DFT results

At the HSE06@PBE level, Zn2GeSe3 [P3m1] shows a computed energy band gap of 1.50 eV. According to PBEsol, In3PAs2 [P3m1] (remark: doubtful) has a Hill-averaged shear modulus G$_H$ of 25.30 GPa, a polycrystalline Young's modulus (Hill) of 66.41 GPa, an elastic constant C$_{11}$ of 96.36 GPa, an elastic constant C$_{12}$ of 46.46 GPa, an elastic constant C$_{13}$ of 33.87 GPa and an elastic constant C$_{33}$ of 110.0 GPa. As measured, ZrS (P4/nmm) has a = 3.55, c = 6.31 Å (tetragonal). According to LDA, ZrS [P4/nmm] has a cell length a of 3.560 angstrom, a unit cell dimension c of 5.372 angstrom, a crystal density of 6.014 g/cm^3, a ⟨d$_{NN}$⟩ of 2.580 angstrom, a shortest Zr nearest-neighbour distance of 2.580 angstrom and a distance from Zr to its farthest first-shell neighbor of 2.742 angstrom. According to r2SCAN, TiPtSi [F-43m] (-2.4% biaxial strain in the (001) plane) has an energy difference ΔE with respect to the unstrained lattice of 14.35 meV atom⁻¹ and a ⟨σ$_∥$⟩ (tension positive) of -5.626 GPa.